Q: What does r2SCAN on HSE06 geometries give for a vacancy of B in h-BN [P63/mmc] (at the measured lattice, charge -1, spin 1, about D3h symmetry, nucleus: B with 3 N at 1.40 to 1.47 Å, 1.4 Å from the atom with the most spin, mean of 6 alike) (remark: in a test radical the isotropic part was over 25% off the all-electron value)?
A: The isotropic ¹¹B hyperfine coupling a is -2.33 MHz and the axial ¹¹B hyperfine coupling b (A∥ = a + 2b) is 2.78 MHz.